Within r²SCAN, theta-tantalum(III) nitride (P6̄m2, #187) is found to have a crystal density of 15.03 g/cm³, a formation energy ΔEcp relative to the most competing phases of 22 meV/atom, an E_coh of 7.71 eV per atom and a density of states at the Fermi energy of 0.03 per eV per atom. As measured, TaN (hexagonal, P-62m) has a density of 14.36 g/cm³ (theoretical (X-ray) density) and a cohesive energy of 7.8 eV per atom (atomization enthalpy at 298 K, thermochemical cycle).